Computed values

formula & case & functional & remark & ⁶⁷Zn quadrupolar coupling constant C_Q [MHz] \\
\hline
amorphous oxide of Ga and Zn in the atomic ratio 1:5 & Zn atom (bonded to 3 O and 1 H; to 4 O without the defect; 1.92 Å from the defect) at an O vacancy holding two H (charge 0; as two H on metals; the missing O was bonded to 4 Zn; nearest metals Zn at 1.6 Å, Zn at 2.1 Å, Zn at 2.1 Å, Zn at 2.7 Å and Zn at 3.5 Å) & HSE06 on r2SCAN geometries & such values missed their lab check; a learned potential made the glass; includes a lasting rearrangement of the glass & 21.6 \\